Task: estimate the r2SCAN+rVV10 result for one HCl molecule in densified amorphous SiO2 (at one cell's lowest site, centred 2.73 Å from the nearest atom of the undisturbed glass, closest contact H to O 1.70 Å, at rest) (remark: the glass is a bond-switching model; for the intact gas, which may also react with the glass).
Answer: rigid-host harmonic ω_max of the guest 2550 cm⁻¹, 2nd highest harmonic normal-mode frequency of the gas species with the glass network fixed 620 cm⁻¹, ω_harm of the guest (3rd highest mode, fixed host) 370 cm⁻¹, harmonic wavenumber ν̃ of the 4th highest guest mode in a rigid glass matrix 170 cm⁻¹, harmonic wavenumber ν̃ of the 5th highest guest mode in a rigid glass matrix 150 cm⁻¹ and harmonic wavenumber ν̃ of the 6th highest guest mode in a rigid glass matrix 120 cm⁻¹

Q: What does r2SCAN+rVV10 give for one CO2 molecule in hydrogenated amorphous silicon carbonitride (SiCN:H) with 21% H (modelled as Si46N32C26H28) (at one cell's lowest site, centred 2.15 Å from the nearest atom of the undisturbed glass, closest contact O to H 2.18 Å, at rest) (remark: the glass is a bond-switching model; for the intact gas, which may also react with the glass)?
A: The rigid-host harmonic ω_max of the guest is 2400 cm⁻¹, the 2nd highest harmonic normal-mode frequency of the gas species with the glass network fixed is 1350 cm⁻¹, the ω_harm of the guest (3rd highest mode, fixed host) is 620 cm⁻¹, the harmonic wavenumber ν̃ of the 4th highest guest mode in a rigid glass matrix is 590 cm⁻¹, the harmonic wavenumber ν̃ of the 5th highest guest mode in a rigid glass matrix is 150 cm⁻¹ and the harmonic wavenumber ν̃ of the 6th highest guest mode in a rigid glass matrix is 140 cm⁻¹.

Q: What does r2SCAN+rVV10 give for one Ne atom in a-SiOCN containing 11 at.% H (Si40O40N18C10H14 cell) (at one cell's bottleneck, in a ring of 8 Si, 1 C, 2 N and 5 O atoms, centred 2.13 Å from the nearest atom of the undisturbed glass, closest contact Ne to H 2.23 Å, at the transition state) (remark: the glass is a bond-switching model)?
A: The rigid-host harmonic ω_max of the guest is 150 cm⁻¹ and the 2nd highest harmonic normal-mode frequency of the gas species with the glass network fixed is 140 cm⁻¹.

Task: estimate the r2SCAN+rVV10 result for one NO molecule in amorphous hydrogenated silicon with 10 at.% hydrogen content (simulated as H12Si108) (most stable site in a single supercell, center 2.74 Å from the nearest unperturbed host atom, shortest guest–host distance d(O–H) = 2.59 Å, static) (remark: a learned potential made the glass; the search can miss sites where the gas takes an electron or reacts; for the intact gas, which may also react with the glass).
Answer: rigid-host harmonic ω_max of the guest 1840 cm⁻¹, 2nd highest harmonic normal-mode frequency of the gas species with the glass network fixed 140 cm⁻¹, ω_harm of the guest (3rd highest mode, fixed host) 100 cm⁻¹, harmonic wavenumber ν̃ of the 4th highest guest mode in a rigid glass matrix 90 cm⁻¹, harmonic wavenumber ν̃ of the 5th highest guest mode in a rigid glass matrix 60 cm⁻¹ and harmonic wavenumber ν̃ of the 6th highest guest mode in a rigid glass matrix 50 cm⁻¹

Q: What does r2SCAN+rVV10 give for one CH4 molecule in organosilicate glass (SiCOH) with two methyl groups to three Si (modelled as Si27C18O45H54) (at one cell's bottleneck, centred 2.17 Å from the nearest atom of the undisturbed glass, closest contact H to H 2.23 Å, at the transition state) (remark: the glass is a bond-switching model)?
A: The harmonic wavenumber ν̃ of the 7th highest guest mode in a rigid glass matrix is 1330 cm⁻¹, the harmonic wavenumber ν̃ of the 8th highest guest mode in a rigid glass matrix is 1320 cm⁻¹, the harmonic wavenumber ν̃ of the 9th highest guest mode in a rigid glass matrix is 1310 cm⁻¹, the harmonic wavenumber ν̃ of the 10th highest guest mode in a rigid glass matrix is 310 cm⁻¹, the harmonic wavenumber ν̃ of the 11th highest guest mode in a rigid glass matrix is 260 cm⁻¹ and the harmonic wavenumber ν̃ of the 12th highest guest mode in a rigid glass matrix is 210 cm⁻¹.

Task: estimate the r2SCAN+rVV10 result for one HCl molecule in non-crystalline SiO2 with 1 mol of OH per 6 mol of Si (simulation cell Si36O75H6) (most stable site in a single supercell, center 2.49 Å from the nearest unperturbed host atom, shortest guest–host distance d(H–O) = 1.69 Å, static) (remark: the glass is a bond-switching model).
Answer: rigid-host harmonic ω_max of the guest 2280 cm⁻¹, 2nd highest harmonic normal-mode frequency of the gas species with the glass network fixed 760 cm⁻¹, ω_harm of the guest (3rd highest mode, fixed host) 560 cm⁻¹, harmonic wavenumber ν̃ of the 4th highest guest mode in a rigid glass matrix 160 cm⁻¹, harmonic wavenumber ν̃ of the 5th highest guest mode in a rigid glass matrix 130 cm⁻¹ and harmonic wavenumber ν̃ of the 6th highest guest mode in a rigid glass matrix 80 cm⁻¹

Task: estimate the r2SCAN+rVV10 result for one triplet O2 molecule in carbon-doped oxide (SiCOH) with one CH3 per Si (amorphous Si22C22O33H66 model) (transition state at a single cell's bottleneck: centre to nearest atom of the empty glass 1.5 Å, shortest guest–glass separation O···H 2.47 Å) (remark: the glass is a bond-switching model; the search can miss sites where the gas takes an electron or reacts; the gas only turns or shifts at the saddle; the top is approximate, as no saddle converged).
Answer: rigid-host harmonic ω_max of the guest 1630 cm⁻¹, 2nd highest harmonic normal-mode frequency of the gas species with the glass network fixed 140 cm⁻¹, ω_harm of the guest (3rd highest mode, fixed host) 110 cm⁻¹, harmonic wavenumber ν̃ of the 4th highest guest mode in a rigid glass matrix 110 cm⁻¹ and harmonic wavenumber ν̃ of the 5th highest guest mode in a rigid glass matrix 90 cm⁻¹

Task: estimate the r2SCAN+rVV10 result for one CO2 molecule in amorphous C96H54 (a-C:H, [H] = 36 at.%) (transition state at a single cell's bottleneck: centre to nearest atom of the empty glass 1.74 Å, shortest guest–glass separation C···H 1.78 Å) (remark: the glass is a bond-switching model; for the intact gas, which may also react with the glass).
Answer: rigid-host harmonic ω_max of the guest 2360 cm⁻¹, 2nd highest harmonic normal-mode frequency of the gas species with the glass network fixed 1310 cm⁻¹, ω_harm of the guest (3rd highest mode, fixed host) 590 cm⁻¹, harmonic wavenumber ν̃ of the 4th highest guest mode in a rigid glass matrix 490 cm⁻¹, harmonic wavenumber ν̃ of the 5th highest guest mode in a rigid glass matrix 350 cm⁻¹ and harmonic wavenumber ν̃ of the 6th highest guest mode in a rigid glass matrix 300 cm⁻¹

Task: estimate the r2SCAN+rVV10 result for one Ar atom in organosilicate glass (SiCOH) with CH2 as a quarter of its bridges (modelled as Si32C16O48H32) (at one cell's bottleneck, in a ring of 10 Si, 3 C and 7 O atoms, centred 1.68 Å from the nearest atom of the undisturbed glass, closest contact Ar to H 2.31 Å, at the transition state) (remark: the glass is a bond-switching model).
Answer: rigid-host harmonic ω_max of the guest 230 cm⁻¹ and 2nd highest harmonic normal-mode frequency of the gas species with the glass network fixed 120 cm⁻¹

Task: estimate the r2SCAN+rVV10 result for one CO molecule in a-SiBCN containing 8 at.% H (Si28B24N54C8H10 cell) (at one cell's bottleneck, in a ring of 3 Si, 4 B, 1 C and 6 N atoms, centred 1.56 Å from the nearest atom of the undisturbed glass, closest contact O to H 1.86 Å, at the transition state) (remark: the glass is a bond-switching model; for the intact gas, which may also react with the glass).
Answer: rigid-host harmonic ω_max of the guest 2090 cm⁻¹, 2nd highest harmonic normal-mode frequency of the gas species with the glass network fixed 400 cm⁻¹, ω_harm of the guest (3rd highest mode, fixed host) 310 cm⁻¹, harmonic wavenumber ν̃ of the 4th highest guest mode in a rigid glass matrix 240 cm⁻¹ and harmonic wavenumber ν̃ of the 5th highest guest mode in a rigid glass matrix 200 cm⁻¹

Task: estimate the r2SCAN+rVV10 result for one CO2 molecule in phosphosilicate glass (PSG) with P:Si = 1:8 (Si32P4O74 model) (most stable site in a single supercell, center 2.98 Å from the nearest unperturbed host atom, shortest guest–host distance d(C–O) = 2.97 Å, static) (remark: the glass is a bond-switching model).
Answer: rigid-host harmonic ω_max of the guest 2400 cm⁻¹, 2nd highest harmonic normal-mode frequency of the gas species with the glass network fixed 1350 cm⁻¹, ω_harm of the guest (3rd highest mode, fixed host) 640 cm⁻¹, harmonic wavenumber ν̃ of the 4th highest guest mode in a rigid glass matrix 640 cm⁻¹, harmonic wavenumber ν̃ of the 5th highest guest mode in a rigid glass matrix 100 cm⁻¹ and harmonic wavenumber ν̃ of the 6th highest guest mode in a rigid glass matrix 90 cm⁻¹

Task: estimate the r2SCAN+rVV10 result for one H2O molecule in amorphous silicon nitride with 20 at.% incorporated H (SiN:H, simulated as Si44N62H26) (most stable site in a single supercell, center 2.13 Å from the nearest unperturbed host atom, shortest guest–host distance d(H–N) = 1.90 Å, static) (remark: the glass is a bond-switching model; for the intact gas, which may also react with the glass).
Answer: rigid-host harmonic ω_max of the guest 3760 cm⁻¹, 2nd highest harmonic normal-mode frequency of the gas species with the glass network fixed 3360 cm⁻¹, ω_harm of the guest (3rd highest mode, fixed host) 1640 cm⁻¹, harmonic wavenumber ν̃ of the 4th highest guest mode in a rigid glass matrix 680 cm⁻¹, harmonic wavenumber ν̃ of the 5th highest guest mode in a rigid glass matrix 500 cm⁻¹ and harmonic wavenumber ν̃ of the 6th highest guest mode in a rigid glass matrix 350 cm⁻¹

Task: estimate the r2SCAN+rVV10 result for one CO molecule in amorphous SiC:H dielectric whose H atomic fraction is 42% (represented by Si40C44H60) (at one cell's bottleneck, in a ring of 10 Si and 10 C atoms, centred 1.61 Å from the nearest atom of the undisturbed glass, closest contact C to H 1.85 Å, at the transition state) (remark: the glass is a bond-switching model; for the intact gas, which may also react with the glass).
Answer: rigid-host harmonic ω_max of the guest 2090 cm⁻¹, 2nd highest harmonic normal-mode frequency of the gas species with the glass network fixed 320 cm⁻¹, ω_harm of the guest (3rd highest mode, fixed host) 290 cm⁻¹, harmonic wavenumber ν̃ of the 4th highest guest mode in a rigid glass matrix 200 cm⁻¹ and harmonic wavenumber ν̃ of the 5th highest guest mode in a rigid glass matrix 170 cm⁻¹

Task: estimate the r2SCAN+rVV10 result for one Kr atom in vitreous Si4O5N2 (transition state at the bottleneck of one cell, in a ring of 7 Si, 3 N and 4 O atoms, centered 2.1 Å from the nearest atom of the unperturbed glass, shortest contact Kr–O 2.56 Å) (remark: a learned potential made the glass).
Answer: rigid-host harmonic ω_max of the guest 240 cm⁻¹ and 2nd highest harmonic normal-mode frequency of the gas species with the glass network fixed 140 cm⁻¹

Task: estimate the r2SCAN+rVV10 result for one Cl2 molecule in amorphous Si28B6P4O75 (BPSG, 3 B : 2 P : 14 Si) (most stable site in a single supercell, center 2.87 Å from the nearest unperturbed host atom, shortest guest–host distance d(Cl–O) = 2.40 Å, static) (remark: the glass is a bond-switching model).
Answer: rigid-host harmonic ω_max of the guest 490 cm⁻¹, 2nd highest harmonic normal-mode frequency of the gas species with the glass network fixed 170 cm⁻¹, ω_harm of the guest (3rd highest mode, fixed host) 150 cm⁻¹, harmonic wavenumber ν̃ of the 4th highest guest mode in a rigid glass matrix 130 cm⁻¹, harmonic wavenumber ν̃ of the 5th highest guest mode in a rigid glass matrix 110 cm⁻¹ and harmonic wavenumber ν̃ of the 6th highest guest mode in a rigid glass matrix 100 cm⁻¹